| Formula | Space group | System | Functional | Remark | Result |
|---|---|---|---|---|---|
| C$_{22}$H$_{17}$N | C2, no. 5 | at 4 GPa | MS-B86bl | - | calculated E$_{g}$ (direct) 2.901 eV |
| TiCr$_{2}$S$_{6}$ | C2/m, no. 12 | uniaxial strain ∥ [010]: -0.75% | DFT (LDA) | doubtful: the run may have ended in a false, metastable or unconverged electronic or spin state | total magnetic moment per atom 0.00 μ_B/atom |
| tetragonal MoO$_{2}$ | - | - | hybrid DFT (HSE06) | - | calculated E$_{g}$ 0.00 eV |
| In$_{4}$Ga$_{2}$Te$_{3}$Se$_{3}$ | P3m1, no. 156 | at 8 GPa | MN12-SX | - | calculated E$_{g}$ 0.64 eV |